Computed values

Compound; Space group; System; Theory; Remark; Result
sulfur(VI) fluoride; No. 229; external pressure of 6 GPa; r2SCAN+D3(BJ); doubtful; directionally averaged hole effective mass (harmonic mean) 4.628 m_e
Cs2Au2HfSe4; C222; on the lattice of Cs2Ag2HfSe4; r2SCAN; -; "directionally averaged hole effective mass (harmonic mean) 0.636 m_e; isotropic shear modulus μ (Hill approximation) 13.32 GPa; VRH Young's modulus 33.38 GPa; VRH Poisson's ratio 0.253; polycrystalline longitudinal sound velocity 2.469 km s⁻¹"
ordered inverse spinel dimagnesium titanate; -; -; r2SCAN; doubtful; directionally averaged hole effective mass (harmonic mean) 1.877 m_e
Sr2Ca2Sb2Se; No. 139; -; WC; -; directionally averaged hole effective mass (harmonic mean) 0.284 m_e
WCl6; R-3; at 6 GPa; r2SCAN+D3(BJ); -; directionally averaged hole effective mass (harmonic mean) 0.639 m_e
ordered Hf0.5Ti0.5MoO5; No. 2; ε_[001] = +2.4%, uniaxial; r2SCAN; doubtful; directionally averaged hole effective mass (harmonic mean) 6.961 m_e
ordered Ga0.5In0.5P0.625As0.375; No. 25; -; GAM; -; directionally averaged hole effective mass (harmonic mean) 0.116 m_e
H3Se2; No. 1; -; r2SCAN+D3(BJ); doubtful; directionally averaged hole effective mass (harmonic mean) 1.989 m_e